First-principles data

ZrRuTe [F-43m], (110) face by RPBE => RPBE molecular adsorption energy of N2 -0.71 eV
Hg10GeTcSe4S8 [Pc], (100) face by r2SCAN+rVV10 => surface energy γ 0.3 J/m^2
YCu3Au2 [R3m], (01-12) face by DFT-r2SCAN => surface energy γ 1.4 J/m^2
Li6MgTe4 [P42/nmc] by DFT-r2SCAN => DOS effective mass of electrons mde 0.74 m₀, DOS effective mass md* for holes 2.74 m₀, average effective mass of holes with the r²SCAN functional 1.00 m₀, smallest splitting between the lowest and next conduction bands near the conduction band minimum 0.00 eV, smallest principal value of the conduction-band effective mass tensor 0.37 m₀, electron effective mass in the heaviest direction 0.40 m₀
TlCrTeO6 [P-31c] by DFT-r2SCAN => calculated min. direct gap 0.36 eV
AlTi3O6 [R-3] by DFT-r2SCAN => maximum on-site magnetic moment 0.67 μ_B, saturation magnetic polarisation Js 0.00 T, energy of the lowest non-ferromagnetic order relative to the ferromagnetic state -2 meV per magnetic atom
TiO2-II [Pbcn], (221) surface by DFT-r2SCAN => surface energy γ 1.2 J/m^2 [lab value: TiO2 (rutile, P42/mnm): mean surface energy = 2.2 J/m² (anhydrous surface)]
CsMgGaTe3 [Cmcm], (130) surface by r2SCAN+rVV10 => depth of the valence band maximum below the vacuum level in semilocal DFT 4.30 eV, EA (semi-local DFT) 3.44 eV
Cs3C14 [P-1] by r2SCAN+rVV10 => E_form 0.0 eV/atom
SmAu2Si2 [I4/mmm], (112) surface by DFT-r2SCAN => surface energy γ 1.1 J/m^2
AlMoO4 [C2/m] by DFT-r2SCAN => shear modulus 147 GPa, Young's modulus 370 GPa
As15Te2S16Br15 [P1], no spin by HSE06+D3 => cell volume per atom 24 Å^3/atom